First-principles data

We ran PBE0-D3(BJ)/SMD//B3LYP-D4 with no outer waters on the reaction of [Ti(OH)$_4$(H$_2$O)$_2$] with H$_4$SiO$_4$ in water to give [Ti(H$_3$SiO$_4$)(OH)$_3$(H$_2$O)$_2$] and H$_2$O (ligand, in any protonation state: silicate) (remark: not checked against measurements, and ωB97M-V/SMD's mean absolute error on binding constants is 8.1 log units) and found that its log K value for the reaction at 25 °C is 4.2.
When ligand substitution in aqueous medium ([NbO(OH)3(H2O)2] + C2H2O4 ⇄ [NbO(C2O4)(OH)(H2O)2] + 2 H2O) (ligand, in any protonation state: oxalate) is calculated with DLPNO-CCSD(T)/CBS//B3LYP-D4 plus ωB97M-V/SMD solvation with no outer waters (remark: not checked against measurements, and ωB97M-V/SMD's mean absolute error on binding constants is 8.1 log units), the log K value for the reaction at 25 °C is 9.8.
When the reaction [Sb(OH)$_3$] + C$_2$H$_5$NO$_2$ ⇌ [Sb(C$_2$H$_4$NO$_2$)(OH)$_2$(H$_2$O)] in aqueous solution (ligand, in any protonation state: glycinate) is calculated with ωB97M-V/SMD//B3LYP-D4 with no outer waters (remark: not checked against measurements, and ωB97M-V/SMD's mean absolute error on binding constants is 8.1 log units), the log K value for the reaction at 25 °C is -2.9 and the standard reaction free energy ΔG° at 25 °C is 16.7 kJ/mol.
When the reaction of [Ru(OH)$_4$(H$_2$O)$_2$] with HF in water to give [RuF(OH)$_3$(H$_2$O)$_2$] and H$_2$O is calculated with ωB97M-V/SMD//B3LYP-D4 with no outer waters (remark: not checked against measurements, and ωB97M-V/SMD's mean absolute error on binding constants is 8.1 log units), the log K value for the reaction at 25 °C is 7.7 and the standard reaction free energy ΔG° at 25 °C is -44.0 kJ/mol.
When the reaction of [TaO(OH)$_3$(H$_2$O)$_2$] with H$_2$O$_2$ in water to give [Ta(O$_2$)(OH)$_3$(H$_2$O)$_2$] and H$_2$O (ligand, in any protonation state: peroxide) is calculated with ωB97M-V/C-PCM//B3LYP-D4 with no outer waters (remark: not checked against measurements, and ωB97M-V/SMD's mean absolute error on binding constants is 8.1 log units), the log K value for the reaction at 25 °C is 6.6.
We ran DLPNO-CCSD(T)/CBS//B3LYP-D4 plus ωB97M-V/SMD solvation with no outer waters on the aqueous equilibrium [SiO2F(OH)]²⁻ + HF ⇌ [SiO2F2]²⁻ + H2O (remark: not checked against measurements, and ωB97M-V/SMD's mean absolute error on binding constants is 8.1 log units) and found that its log K value for the reaction at 25 °C is 9.2.
When the aqueous equilibrium [Sb(OH)3] + C2H4O2 ⇌ [Sb(C2H3O2)(OH)2(H2O)] (ligand, in any protonation state: acetate) is calculated with ωB97M-V/SMD//B3LYP-D4 with no outer waters (remark: not checked against measurements, and ωB97M-V/SMD's mean absolute error on binding constants is 8.1 log units), the log K value for the reaction at 25 °C is -1.7 and the standard reaction free energy ΔG° at 25 °C is 9.5 kJ/mol.
We ran ωB97M-V/SMD//B3LYP-D4 with 12 explicit outer waters plus a DLPNO-CCSD(T) correction found without them on the aqueous equilibrium [TaO(OH)3(H2O)2] + H3P2O7⁻ + H⁺ ⇌ [Ta(H2P2O7)(OH)3(H2O)] + 2 H2O (ligand, in any protonation state: pyrophosphate) (remark: not checked against measurements, and ωB97M-V/SMD's mean absolute error on binding constants is 1.8 log units; a species often fell apart among outer waters) and found that its log K value for the reaction at 25 °C is 2.4.
When the reaction of [MoO$_2$(H$_3$SiO$_4$)(OH)(H$_2$O)$_2$] with H$_4$SiO$_4$ in water to give [MoO$_2$(H$_3$SiO$_4$)$_2$(H$_2$O)$_2$] and H$_2$O (ligand, in any protonation state: silicate) is calculated with PBE0-D3(BJ)/SMD//B3LYP-D4 with 12 explicit outer waters (remark: not checked against measurements, and ωB97M-V/SMD's mean absolute error on binding constants is 1.8 log units), the log K value for the reaction at 25 °C is 1.1.
When the aqueous-phase ligand substitution step [Hf(OH)$_6$]²⁻ + C$_2$H$_4$O$_2$ ⇄ [Hf(C$_2$H$_3$O$_2$)(OH)$_5$]²⁻ + H$_2$O (ligand, in any protonation state: acetate) is calculated with PBE0-D3(BJ)/SMD//B3LYP-D4 with no outer waters (remark: not checked against measurements, and ωB97M-V/SMD's mean absolute error on binding constants is 8.1 log units), the log K value for the reaction at 25 °C is 5.4.
When the ligand exchange [TaO(OH)$_3$(H$_2$O)$_2$] + C$_7$H$_5$NO$_4$ → [Ta(C$_7$H$_3$NO$_4$)(OH)$_3$(H$_2$O)] + 2 H$_2$O in water (ligand, in any protonation state: dipicolinate) is calculated with r2SCAN-D4/SMD//B3LYP-D4 with no outer waters (remark: not checked against measurements, and ωB97M-V/SMD's mean absolute error on binding constants is 8.1 log units), the log K value for the reaction at 25 °C is 15.2.
We ran PBE0-D3(BJ)/SMD//B3LYP-D4 with 12 explicit outer waters on the aqueous equilibrium [NbO(OH)4(H2O)]⁻ + C4H6O6 ⇌ [NbO(C4H4O6)(OH)2]⁻ + 3 H2O (ligand, in any protonation state: L-tartrate) (remark: not checked against measurements, and ωB97M-V/SMD's mean absolute error on binding constants is 1.8 log units) and found that its log K value for the reaction at 25 °C is 10.5.
When the reaction of [MoO$_2$(OH)$_2$(H$_2$O)] with C$_2$H$_6$O$_2$ in water to give [MoO$_2$(C$_2$H$_5$O$_2$)(OH)(H$_2$O)] and H$_2$O (ligand, in any protonation state: ethylene glycol) is calculated with ωB97M-V/SMD//B3LYP-D4 with 12 explicit outer waters (remark: not checked against measurements, and ωB97M-V/SMD's mean absolute error on binding constants is 1.8 log units), the log K value for the reaction at 25 °C is 5.6 and the standard reaction free energy ΔG° at 25 °C is -32.1 kJ/mol.
When the aqueous equilibrium [Sn(HO2)(OH)5]²⁻ + H2O2 ⇌ [Sn(HO2)2(OH)4]²⁻ + H2O (ligand, in any protonation state: peroxide) is calculated with r2SCAN-D4/SMD//B3LYP-D4 with no outer waters (remark: not checked against measurements, and ωB97M-V/SMD's mean absolute error on binding constants is 8.1 log units), the log K value for the reaction at 25 °C is 2.8.
We ran DLPNO-CCSD(T)/CBS//B3LYP-D4 plus ωB97M-V/SMD solvation with no outer waters and a literature proton hydration energy on the exchange equilibrium [Pt(OH)$_6$]^2- + Cl^- + H^+ <=> [PtCl(OH)$_5$]^2- + H$_2$O in aqueous medium (remark: not checked against measurements, and ωB97M-V/SMD's mean absolute error on binding constants is 8.1 log units) and found that its log K value for the reaction at 25 °C is 17.9.
We ran PBE0-D3(BJ)/SMD//B3LYP-D4 with 12 explicit outer waters on the aqueous-phase conversion of [Ge(OH)$_6$]²⁻ to [Ge(C$_4$H$_3$O$_6$)(OH)$_3$]²⁻ with uptake of one C$_4$H$_6$O$_6$ and release of 3 H$_2$O (ligand, in any protonation state: L-tartrate) (remark: not checked against measurements, and ωB97M-V/SMD's mean absolute error on binding constants is 1.8 log units) and found that its log K value for the reaction at 25 °C is 19.2.